Compound; Space group; System; Theory; Remark; Result
cubic SeZn; F-43m; (111) intrinsic stacking fault, with 10×10²⁰ free holes per cm³; PBEsol on r2SCAN geometries; not checked against measurements; planar fault energy 20.3 mJ/m²
cubic AsB; F-43m; (111) intrinsic stacking fault; PBEsol on r2SCAN geometries; -; planar fault energy 30.5 mJ/m²
cubic Mo; Im-3m; CTB on (112), under 3% tensile strain along the plane's normal, counting the work against that constant stress; PBEsol on r2SCAN geometries; not checked against measurements; planar fault energy 498 mJ/m²
cubic BeTe; F-43m; CTB on (111), a rotation twin; LDA on r2SCAN geometries; not checked against measurements; planar fault energy 5.0 mJ/m²
CdSe; P63mc; extrinsic stacking fault on (0001); LDA on r2SCAN geometries; not checked against measurements; planar fault energy -9.2 mJ/m²
I2 intrinsic stacking fault on (0001) in a random hcp Ru0.833W0.167 alloy; -; without segregation; PBEsol on r2SCAN geometries; the same calculation in r2SCAN missed its lab check; fault energy per unit area 508 mJ/m²
cubic V; Im-3m; CTB on (112), after sliding sideways from the ideal structure; PBEsol on r2SCAN geometries; not checked against measurements; planar fault energy 254 mJ/m²
CdS; P63mc; inversion domain boundary of the type IDB* on (10-10), under 3% compressive strain along the plane's normal, counting the work against that constant stress; LDA on r2SCAN geometries; not checked against measurements; planar fault energy 150 mJ/m²
ZnTe; F-43m; coherent twin boundary on (111), a rotation twin, with 2×10²⁰ free electrons per cm³; PBEsol on r2SCAN geometries; not checked against measurements; planar fault energy 11.3 mJ/m²
cubic GaNi; Pm-3m; antiphase boundary with (110) as its boundary plane, with a shift of 1/2[1-11], after sliding sideways from the ideal structure; LDA on r2SCAN geometries; the same calculation in r2SCAN missed its lab check; planar fault energy 189 mJ/m²
cubic AlP; F-43m; antiphase boundary with (110) as its boundary plane, after sliding sideways from the ideal structure; LDA on r2SCAN geometries; not checked against measurements; planar fault energy 1039 mJ/m²
hexagonal OZn; P6_3mc; (0001) intrinsic stacking fault with ...ABABCBCB... stacking, under 2% tensile biaxial strain in the plane; PBEsol on r2SCAN geometries; not checked against measurements; planar fault energy 41.2 mJ/m²
cubic AlSb; F-43m; antiphase boundary with (110) as its boundary plane, after sliding sideways from the ideal structure, under 3% tensile strain along the plane's normal, counting the work against that constant stress; LDA on r2SCAN geometries; not checked against measurements; planar fault energy 394 mJ/m²
cubic GaSb; F-43m; CTB on (111), a rotation twin, under 2% tensile biaxial strain in the plane; HSE06 on r2SCAN geometries; not checked against measurements; planar fault energy 26.0 mJ/m²
Pt3Ti; Pm-3m; superlattice extrinsic stacking fault on (111), with a shift of 1/3[-1-12] on each of two neighbouring planes; LDA on r2SCAN geometries; the same calculation in r2SCAN missed its lab check; planar fault energy -80.3 mJ/m²
cubic InP; F-43m; (111) intrinsic stacking fault, with 2×10²⁰ free holes per cm³; HSE06 on r2SCAN geometries; not checked against measurements; planar fault energy 17.0 mJ/m²
cubic AsGa; F-43m; antiphase boundary with (110) as its boundary plane, after sliding sideways from the ideal structure, with 2×10²⁰ free electrons per cm³; LDA on r2SCAN geometries; not checked against measurements; planar fault energy 424 mJ/m²
hexagonal AlN; P6_3mc; (0001) intrinsic stacking fault with ...ABABCBCB... stacking, under 3% compressive strain along the plane's normal, counting the work against that constant stress; LDA on r2SCAN geometries; not checked against measurements; planar fault energy 155 mJ/m²
BN; F-43m; coherent twin boundary on (111), a rotation twin, with 2×10²⁰ free electrons per cm³; LDA on r2SCAN geometries; not checked against measurements; planar fault energy 91.0 mJ/m²
InSb; F-43m; intrinsic stacking fault on (111), under 3% compressive strain along the plane's normal, counting the work against that constant stress; PBEsol on r2SCAN geometries; not checked against measurements; planar fault energy 43.0 mJ/m²
Rh; Fm-3m; intrinsic stacking fault on (111), under 2% tensile biaxial strain in the plane; RPBE on r2SCAN geometries; not checked against measurements; planar fault energy 155 mJ/m²
hexagonal Mg; P6_3/mmc; (0001) intrinsic stacking fault with ...ABABCBCB... stacking; RPBE on r2SCAN geometries; not checked against measurements; planar fault energy 16.7 mJ/m²
cubic AsIn; F-43m; antiphase boundary with (110) as its boundary plane, after sliding sideways from the ideal structure, with 2×10²⁰ free holes per cm³; r2SCAN; not checked against measurements; planar fault energy 416 mJ/m²
cubic CdTe; F-43m; CTB on (111), a rotation twin, with 10×10²⁰ free electrons per cm³; LDA on r2SCAN geometries; not checked against measurements; planar fault energy 14.6 mJ/m²